{"formula": "Pd2In3", "sg": "P-3m1", "xc": "r²SCAN with spin–orbit coupling", "remark": "not checked against measurements", "areal ballistic conductance for transport normal to the (0001) plane [×10¹⁵ S/m²]": 0.418, "areal ballistic conductance for transport normal to the (10-10) plane [×10¹⁵ S/m²]": 0.538, "areal ballistic conductance for transport normal to the (11-20) plane [×10¹⁵ S/m²]": 0.524, "areal ballistic conductance for transport normal to the (10-11) plane [×10¹⁵ S/m²]": 0.515, "mean ballistic G/A, averaged over all planes [×10¹⁵ S/m²]": 0.505}
{"formula": "hexagonal BaAu2", "sg": "No. 191", "case": "r2SCAN structure", "xc": "DFT (PBEsol)", "areal ballistic conductance for transport normal to the (0001) plane [×10¹⁵ S/m²]": 0.207, "areal ballistic conductance for transport normal to the (10-10) plane [×10¹⁵ S/m²]": 0.343, "areal ballistic conductance for transport normal to the (11-20) plane [×10¹⁵ S/m²]": 0.343, "areal ballistic conductance for transport normal to the (10-11) plane [×10¹⁵ S/m²]": 0.311}
{"formula": "hexagonal BaAlGe", "sg": "No. 187", "case": "r2SCAN structure", "xc": "DFT (PBEsol)", "remark": "the lattice has imaginary phonons at 295 K in one or more functionals", "areal ballistic conductance for transport normal to the (0001) plane [×10¹⁵ S/m²]": 0.232, "areal ballistic conductance for transport normal to the (10-10) plane [×10¹⁵ S/m²]": 0.408, "areal ballistic conductance for transport normal to the (11-20) plane [×10¹⁵ S/m²]": 0.404, "areal ballistic conductance for transport normal to the (10-11) plane [×10¹⁵ S/m²]": 0.366}
{"formula": "orthorhombic LaNi4Si", "sg": "No. 65", "case": "r2SCAN structure, axes c < a < b", "xc": "r2SCAN meta-GGA", "areal ballistic conductance for transport normal to the (001) plane [×10¹⁵ S/m²]": 0.606, "areal ballistic conductance for transport normal to the (100) plane [×10¹⁵ S/m²]": 0.500, "areal ballistic conductance for transport normal to the (010) plane [×10¹⁵ S/m²]": 0.672, "areal ballistic conductance for transport normal to the (110) plane [×10¹⁵ S/m²]": 0.561, "areal ballistic conductance for transport normal to the (101) plane [×10¹⁵ S/m²]": 0.566, "areal ballistic conductance for transport normal to the (011) plane [×10¹⁵ S/m²]": 0.644}
{"formula": "hexagonal CaCdGe", "sg": "No. 189", "case": "r2SCAN structure", "xc": "LAK", "remark": "its Fermi surface is small, so slight doping could change this greatly", "areal ballistic conductance for transport normal to the (0001) plane [×10¹⁵ S/m²]": 0.0129, "areal ballistic conductance for transport normal to the (10-10) plane [×10¹⁵ S/m²]": 0.0106, "areal ballistic conductance for transport normal to the (11-20) plane [×10¹⁵ S/m²]": 0.0105, "areal ballistic conductance for transport normal to the (10-11) plane [×10¹⁵ S/m²]": 0.0126}
{"formula": "orthorhombic Sc3OsC4", "sg": "No. 71", "case": "r2SCAN structure, axes a < b < c", "xc": "LAK", "areal ballistic conductance for transport normal to the (001) plane [×10¹⁵ S/m²]": 0.155, "areal ballistic conductance for transport normal to the (100) plane [×10¹⁵ S/m²]": 0.293, "areal ballistic conductance for transport normal to the (010) plane [×10¹⁵ S/m²]": 0.651, "areal ballistic conductance for transport normal to the (110) plane [×10¹⁵ S/m²]": 0.454, "areal ballistic conductance for transport normal to the (101) plane [×10¹⁵ S/m²]": 0.287, "areal ballistic conductance for transport normal to the (011) plane [×10¹⁵ S/m²]": 0.616}
{"formula": "orthorhombic Au2PbP2", "sg": "No. 63", "case": "r2SCAN structure, axes a < c < b", "xc": "r²SCAN with spin–orbit coupling", "areal ballistic conductance for transport normal to the (111) plane [×10¹⁵ S/m²]": 0.447}
{"formula": "orthorhombic La4C2Br5", "sg": "No. 71", "case": "r2SCAN structure, axes a < b < c", "xc": "DFT (PBEsol)", "remark": "without dispersion, so weakly bound layers or chains may lie too far apart", "areal ballistic conductance for transport normal to the (111) plane [×10¹⁵ S/m²]": 0.169}
{"formula": "orthorhombic TaRh2", "sg": "No. 62", "case": "r2SCAN structure, axes b < a < c", "xc": "r2SCAN meta-GGA", "areal ballistic conductance for transport normal to the (001) plane [×10¹⁵ S/m²]": 0.377, "areal ballistic conductance for transport normal to the (100) plane [×10¹⁵ S/m²]": 0.270, "areal ballistic conductance for transport normal to the (010) plane [×10¹⁵ S/m²]": 0.311, "areal ballistic conductance for transport normal to the (110) plane [×10¹⁵ S/m²]": 0.291, "areal ballistic conductance for transport normal to the (101) plane [×10¹⁵ S/m²]": 0.301, "areal ballistic conductance for transport normal to the (011) plane [×10¹⁵ S/m²]": 0.319}
{"formula": "Lu3Os", "sg": "Pnma", "case": "r2SCAN structure, axes c < a < b", "xc": "DFT (PBEsol)", "areal ballistic conductance for transport normal to the (111) plane [×10¹⁵ S/m²]": 0.229}
{"formula": "orthorhombic Pd3S", "sg": "No. 63", "case": "r2SCAN structure, axes b < c < a", "xc": "DFT (PBEsol)", "areal ballistic conductance for transport normal to the (111) plane [×10¹⁵ S/m²]": 0.261}
{"formula": "Mo2CoB2", "sg": "Immm", "case": "r2SCAN structure, axes a < b < c", "xc": "r2SCAN meta-GGA", "areal ballistic conductance for transport normal to the (001) plane [×10¹⁵ S/m²]": 0.583, "areal ballistic conductance for transport normal to the (100) plane [×10¹⁵ S/m²]": 0.724, "areal ballistic conductance for transport normal to the (010) plane [×10¹⁵ S/m²]": 0.816, "areal ballistic conductance for transport normal to the (110) plane [×10¹⁵ S/m²]": 0.748, "areal ballistic conductance for transport normal to the (101) plane [×10¹⁵ S/m²]": 0.706, "areal ballistic conductance for transport normal to the (011) plane [×10¹⁵ S/m²]": 0.760}
{"formula": "orthorhombic IrCuAl2", "sg": "No. 67", "case": "r2SCAN structure, axes a < c < b", "xc": "DFT (PBEsol)", "areal ballistic conductance for transport normal to the (001) plane [×10¹⁵ S/m²]": 0.0682, "areal ballistic conductance for transport normal to the (100) plane [×10¹⁵ S/m²]": 0.122, "areal ballistic conductance for transport normal to the (010) plane [×10¹⁵ S/m²]": 0.108, "areal ballistic conductance for transport normal to the (110) plane [×10¹⁵ S/m²]": 0.126, "areal ballistic conductance for transport normal to the (101) plane [×10¹⁵ S/m²]": 0.112, "areal ballistic conductance for transport normal to the (011) plane [×10¹⁵ S/m²]": 0.0865}
{"formula": "orthorhombic BaAu2In2", "sg": "No. 62", "case": "r2SCAN structure, axes b < a < c", "xc": "LAK", "areal ballistic conductance for transport normal to the (111) plane [×10¹⁵ S/m²]": 0.439}
{"formula": "orthorhombic YNi4Si", "sg": "No. 65", "case": "r2SCAN structure, axes c < a < b", "xc": "DFT (PBEsol)", "areal ballistic conductance for transport normal to the (001) plane [×10¹⁵ S/m²]": 0.694, "areal ballistic conductance for transport normal to the (100) plane [×10¹⁵ S/m²]": 0.592, "areal ballistic conductance for transport normal to the (010) plane [×10¹⁵ S/m²]": 0.740, "areal ballistic conductance for transport normal to the (110) plane [×10¹⁵ S/m²]": 0.624, "areal ballistic conductance for transport normal to the (101) plane [×10¹⁵ S/m²]": 0.656, "areal ballistic conductance for transport normal to the (011) plane [×10¹⁵ S/m²]": 0.728}
{"formula": "rhombohedral Li2BaMg2Si2", "sg": "No. 166", "case": "r2SCAN structure", "xc": "DFT (PBEsol)", "remark": "it has a gap, or nearly one, in some functional, so may be no metal", "areal ballistic conductance for transport normal to the (0001) plane [×10¹⁵ S/m²]": 0.0802, "areal ballistic conductance for transport normal to the (10-10) plane [×10¹⁵ S/m²]": 0.0851, "areal ballistic conductance for transport normal to the (11-20) plane [×10¹⁵ S/m²]": 0.0855, "areal ballistic conductance for transport normal to the (10-11) plane [×10¹⁵ S/m²]": 0.0851}